Simulation summary

Compound & Case & Method & Remark & log10 of the reverse rate coefficient in s⁻¹ per surface site at 300 °C, for unit coverages of the reacting species \\
\hline
the reaction RuCl(CO)2* → Ru(CO)2* + Cl* on Ru(0001) & - & harmonic transition-state theory on r²SCAN+rVV10//rev-vdW-DF2 & the same calculation in rev-vdW-DF2 missed its lab check on barriers; a ligand is bound by another atom than usual & 7.4 \\
decomposition of surface-bound CH$_{3}$CH$_{2}$OH to surface-bound CH$_{3}$CHOH and H on Ir(111) with 2.9 coadsorbed CH$_{2}$CHCH$_{2}$ per nm² & 1.03 nm² cell & harmonic transition-state theory on RPBE//rev-vdW-DF2 & - & 6.6 \\